{"formula": "orthorhombic Au8 Ge1 S6", "sg": "Pna2_1", "xc": "r²SCAN", "bulk modulus [GPa]": 31}
{"formula": "orthorhombic Ba1 Co1 O5 Sm2", "sg": "Immm", "xc": "r2SCAN+U", "bulk modulus [GPa]": 136}
{"formula": "rhombohedral C3 Cr2 Nb2", "sg": "R-3m", "xc": "r²SCAN", "bulk modulus [GPa]": 185}
{"formula": "hexagonal Na2 Se2", "sg": "P6_3/mmc", "xc": "r2SCAN+rVV10", "bulk modulus [GPa]": 27}
{"formula": "monoclinic Ge1 Te2", "sg": "P2_1/c", "xc": "r2SCAN+rVV10", "bulk modulus [GPa]": 12}
{"formula": "monoclinic Ba1 Sb3", "sg": "C2/m", "xc": "r²SCAN", "bulk modulus [GPa]": 29}
{"formula": "hexagonal Al1 Hf4 N3", "sg": "P6_3/mmc", "xc": "GGA-PBEsol", "bulk modulus [GPa]": 206}
{"formula": "tetragonal K2 O4 U1", "sg": "I4/mmm", "xc": "r²SCAN", "bulk modulus [GPa]": 67}